Computed values

rev-vdW-DF2 run on Rh(acac)(CO)2 adsorbed on Rh(111) precovered with 3.8 CO per nm², 1.57 nm² cell, acac: acetylacetonate finished: nearest-neighbour distance from adsorbate Rh to surface Rh = 2.50 Å, shortest interfacial C–Rh bond, adsorbate C to surface Rh = 1.94 Å, shortest interfacial O–Rh bond, adsorbate O to surface Rh = 2.25 Å, length of the longest C-C bond within the adsorbed species = 1.50 Å, largest Rh-O bond length inside the adsorbate = 2.17 Å, largest C-O bond length inside the adsorbate = 1.32 Å